DFT results

1. CrNb2CN2 in I4/mmm: PBEsol+DMFT max. long-lived d moment (PM state) 1.409 Bohr magnetons, largest instantaneous d-shell moment m_inst 2.244 Bohr magnetons
2. TaCoSe5 in Cmcm: PBEsol+DMFT max. long-lived d moment (PM state) 0.247 Bohr magnetons, largest instantaneous d-shell moment m_inst 1.377 Bohr magnetons, quasiparticle mass enhancement factor m*/m_b 1.175